Simulation summary

r²SCAN with HSE06 band edges predicts that a Sr vacancy (V_{Sr}) in tetragonal SrSnO3 (I4/mcm) has a zero-phonon transition energy for electron capture by the q = -1 defect of 2.20 eV, a relaxation energy for electron capture in charge state -1 of 1.07 eV, a ⟨ħω⟩ (e⁻ capture, initial q = -1) of 50 meV, a lower bound on the electron–phonon coupling strength (Huang–Rhys S) for electron capture at defect charge -1 of 21.2, a classical electron capture barrier for charge state -1 of 0.30 eV and a peak emission energy E_em for electron capture at charge -1 (if radiative) of 1.13 eV.
r²SCAN with HSE06 band edges gives Sn on S's site in SnS2 (Fd-3m) (remark: further charges may be stable) a ZPL (h⁺ capture at q = +2) of 1.26 eV, a relaxation energy for hole capture in charge state +2 of 0.52 eV, an average phonon energy ⟨ħω⟩ for hole trapping at a defect of charge +2 of 24 meV, a HR factor S, lower limit (h⁺ capture, charge state +2) of 21.5, a classical NMP hole-capture barrier (initial charge state +2) of 0.26 eV and an E_em (radiative h⁺ capture, initial charge +2) of 0.74 eV.
r²SCAN with HSE06 band edges predicts that a Ga interstitial (Ga_{i}) in calcium gallium nitride (Ca3Ga2N4) (C2/c) has a zero-phonon transition energy for electron capture by the q = +2 defect of 1.64 eV and a relaxation energy for electron capture in charge state +2 of 1.07 eV.
r²SCAN+rVV10 with HSE06 band edges predicts that F incorporated on the O sublattice (F_{O}) in CdMoTeO6 (P-421m) (site 4e at 0.18 0.68 0.43) (remark: further charges may be stable) has a ZPL (h⁺ capture at q = 0) of 2.96 eV, a relaxation energy for hole capture in charge state 0 of 1.03 eV, an average phonon energy ⟨ħω⟩ for hole trapping at a defect of charge 0 of 64 meV, a HR factor S, lower limit (h⁺ capture, charge state 0) of 16.0, a classical NMP hole-capture barrier (initial charge state 0) of 0.91 eV and an E_em (radiative h⁺ capture, initial charge 0) of 1.93 eV.